Computed values

Calculations on the vapor-phase ligand metathesis of NbHCl4 with AlH3 giving NbH2Cl3 and AlH2Cl with ωB97X-D3(BJ) yield an internuclear separation of the reacting Nb–Cl bond in the first reactant of 2.25 Å, a Mayer bond order (MBO) of the reactive Nb–Cl bond in the first reactant of 1.14, an atomic charge of Nb in the first reactant from Hirshfeld population analysis of 0.70 e, a length of the reacting Al–H bond in the second reactant of 1.59 Å, a Mayer bond order of the reacting Al-H bond in the second reactant of 0.95 and a Hirshfeld atomic charge q(Al) in the second reactant of 0.49 e.